[HSE] zinc-blende BAs, Co hopping between interstitial positions, neutral charge state, unpaired electrons: 1 (remark: this method missed its lab check): 3D migration barrier = 1.39 eV
[HSE] Zn4Cu2Sr9O14(001) [C2/m, monoclinic], top layer Zn, then O, from the bulk band edges: electron affinity (EA) = 1.61 eV
[r2SCAN+rVV10 with HSE06 band edges] BeCu2SiTe4 [I-42m, tetragonal], Si antisite on the Be site (Si_Be), in the growth environment that most promotes this defect: formation energy with the Fermi level at midgap = 1.43 eV
[r²SCAN] Ni5Si(001) [Cmmm, orthorhombic], top layer Ni2Si, then 3 Ni: work function φ = 4.84 eV
[r2SCAN with HSE06 band edges] Nb2Li8O9 [P-1, triclinic], Co replacing Li (Co_Li), 2i position, fractional coordinates 0.29, 0.63, 0.05 (remark: further charges may be stable): PL FWHM (300 K, hole capture, initial charge 0) = 0.68 eV
[HSE] CuSeO4 [P21/m], (10-1) surface, ending in half a plane of Cu over O, from the bulk band edges: E_vac − E_VBM = 8.87 eV
[r2SCAN+rVV10] Ta0.75Nb0.25S2 [P63/mmc, hexagonal], substitutionally disordered alloy: mean abs. μ_spin in Nb spheres = 0.18 Bohr magnetons, mean abs. μ_spin in Ta spheres = 0.18 Bohr magnetons
[HSE] Ga2Ag2TeSe3(110) [C2, monoclinic], top layer Se, then Ga, from the bulk band edges: electron affinity (EA) = 4.63 eV